{"compound": "In2Mg2S5", "space_group": "P-3m1", "method": "optB86b-vdW", "magnetic moment [μB per atom]": 0.0}
{"compound": "Pb3O2Se", "space_group": "Cmcm", "method": "HSE06", "computed energy band gap [eV]": 1.5}
{"compound": "ZnMg3Se4", "space_group": "P-43m", "system": "(211)-oriented surface", "method": "r²SCAN+rVV10", "E_surf [J/m²]": 0.8}
{"compound": "FeMn2SbO6", "space_group": "P21/c", "method": "r²SCAN+U", "atomic volume [Å^3/atom]": 11}
{"compound": "Mg3Y4Li", "space_group": "R-3m", "method": "G0W0 from r²SCAN", "G0W0 quasiparticle lifetime of electrons 2 eV above the Fermi level [fs]": 3.2, "G0W0 electron inelastic scattering length at 2 eV [nm]": 1.1, "G0W0 electron inelastic scattering length at 5 eV [nm]": 0.3, "hot-hole lifetime at 2 eV (G0W0) [fs]": 1.7, "inelastic scattering length of holes at 2 eV in the G0W0 approximation [nm]": 0.7}
{"compound": "MnTaSi", "space_group": "P-62m", "method": "r²SCAN", "crystallographic density Dx [g/cm^3]": 10.40, "decomposition energy (negative if stable) [meV per atom]": 24, "E_coh [eV atom⁻¹]": 5.84, "DOS at EF [per eV per atom]": 0.50}
{"compound": "Ti5CuGa3", "space_group": "P63/mcm", "method": "r²SCAN", "remark": "the magnetic order is undecided", "magnetic moment [μB per atom]": 0.0}
{"compound": "Ba3SrO4", "space_group": "Pm-3m", "method": "Meep, on r²SCAN with the gap of HSE06", "extinction ratio of the wire grid at 193 nm [dB]": 12.9, "transmission of the wire grid at 193 nm [%]": 48}